amorphous InGaZnO4 cooled from the melt at 270 K/ps, O atom (bonded to 1 In, 1 Ga and 1 Zn; 3.10 Å from the defect) at an O vacancy (charge 0; the missing O was bonded to 1 In, 1 Ga and 2 Zn; nearest metals Zn at 1.8 Å, Ga at 1.9 Å, In at 2.0 Å, Zn at 2.5 Å and Zn at 3.7 Å) by r²SCAN (remark: not checked against measurements; a learned potential made the glass; with the core hole its sign may differ) => initial-state O 1s binding energy relative to the average for oxygen in the defect-free film -0.38 eV, defect-induced initial-state shift in the O 1s binding energy of the same atom 0.02 eV